Computed values

MACE-MPA-0 (machine-learned potential) run on Al1 La12 Lu2 O4 Y1 (space group Pmm2) finished: V/N = 27.2 A^3/atom
OFR2 run on Sc6HfZr (space group Pmm2) finished: V/N = 23.6 A^3/atom
DFT (r2SCAN) run on Ti2WMoC4 (space group C2/m) finished: V/N = 10.2 A^3/atom
DFT (PBEsol) run on Br1 Fr2 N2 (space group C2/m) finished: V/N = 35.3 A^3/atom